With PBEsol+D3, we obtain for the (100) facet of BrCl3Cs2Sn (No. 107) (thickness t = 5.5 Å) a calculated band gap of 2.81 eV.

With HISS, we obtain for the (11-20) facet of AsSc2Se (No. 166) (thickness t = 5.7 Å) a calculated band gap of 0.00 eV.

Calculations on the (11-20) facet of BaIr (No. 194) (thickness t = 10.5 Å) with HSE06 yield a calculated band gap of 0.00 eV.

Calculations on the (11-20) surface of NaLiBe2P2 (P-3m1) (7.3 Å film) with HSE06 yield a calculated band gap of 2.21 eV.

With HSE06, we obtain for the (100) facet of Ca2CuPd2 (No. 43) (thickness t = 4.8 Å) a calculated band gap of 0.00 eV.

Calculations on a (110) film of TiTaWAl (about 12 Å thick) with LDA yield a calculated band gap of 0.00 eV.

With HISS, we obtain for the (100) facet of F4Pd (No. 43) (thickness t = 13.8 Å) (remark: doubtful: the k-points may have missed a band edge, or a crossing of bands) a calculated band gap of 2.52 eV.

With HSE06, we obtain for the (0001) surface of Au2AgZn4 (R-3m) (6.9 Å film) a calculated band gap of 0.00 eV.

With PBEsol, we obtain for the (110) facet of FeTi4Zn (No. 123) (thickness t = 8.3 Å) a calculated band gap of 0.00 eV.

With HSE06, we obtain for the (11-20) facet of Ca2In6Mg (No. 164) (thickness t = 9.6 Å) a calculated band gap of 0.00 eV.

Calculations on AuBa2P (No. 160) with BEEF-vdW yield a calculated band gap of 0.95 eV.

With r2SCAN, we obtain for BCo3 (No. 62) a calculated band gap of 0.00 eV. Experimentally, BCo3 (Pnma) has a band gap of 0 eV (a metal, no gap).

Calculations on the (100) surface of Ca2BiF (P4/nmm) (11.6 Å film) with HSE06 yield a calculated band gap of 1.13 eV.

Calculations on the (001) facet of Ga2NTa3 (No. 213) (thickness t = 5.2 Å) with r2SCAN+rVV10 yield a calculated band gap of 0.00 eV.

Calculations on a two-dimensional crystal of Cl2CoO8 (No. 148) (2 layers thick) with HISS yield a calculated band gap of 6.48 eV.

Calculations on a two-dimensional crystal of InS6Sb3 (No. 11) (1L) with MS0 yield a calculated band gap of 1.32 eV.

With HSE06, we obtain for Ba2NiO4 (No. 69) a calculated band gap of 0.00 eV.

Calculations on WAs2 (Cmc21) with MS-B86bl yield a calculated band gap of 0.00 eV.

Calculations on the (010) surface of RuSnSe (P21/c) (9.4 Å film) with r2SCAN yield a calculated band gap of 0.00 eV.

Calculations on the (010) facet of AlAu (No. 62) (thickness t = 8.8 Å) with LDA+SOC yield a calculated band gap of 0.00 eV. Experiment gives bulk AlAu (phase not stated) a band gap of 0 eV (metallic, no gap).

With HLE17, we obtain for a slab model of the (100) surface of BaCuFS (around 8 Å in thickness) a calculated band gap of 2.69 eV.

With optB86b-vdW, we obtain for NiSi (C2/m) a calculated band gap of 0.00 eV. Experiment gives NiSi (Pnma) a band gap of 0 eV (metallic, no gap).

Calculations on the (11-20) surface of W2Al (P-3m1) (11.1 Å film) with HSE06 yield a calculated band gap of 0.00 eV.

With HSE06, we obtain for the (11-20) facet of BaGaPd2 (No. 166) (thickness t = 13.1 Å) a calculated band gap of 0.00 eV.

With HSE12s, we obtain for the (100) surface of CaMnFeGe2 (I-4m2) (7.7 Å film) a calculated band gap of 0.00 eV.

With HSE12, we obtain for a slab model of the (010) surface of Ru2Si (around 8 angstroms thick, outermost ruthenium swapped out for tungsten) a calculated band gap of 0.00 eV.

With r2SCAN, we obtain for AlCuPt (No. 164) a calculated band gap of 0.00 eV.

Calculations on the (10-11) facet of S3V2 (No. 167) (thickness t = 9.3 Å) with PBEsol yield a calculated band gap of 0.00 eV.

With HSE12s, we obtain for the (100) facet of N4W3Zr3 (No. 5) (thickness t = 15.7 Å) a calculated band gap of 0.00 eV.

With r2SCAN, we obtain for Ir5MgW4 (No. 123) a calculated band gap of 0.00 eV.

Calculations on Ca3N3V (No. 63) with PBEsol yield a calculated band gap of 0.57 eV.

With vdW-DF3-opt1, we obtain for Mo3S6Se4W2 (No. 8) a calculated band gap of 0.88 eV.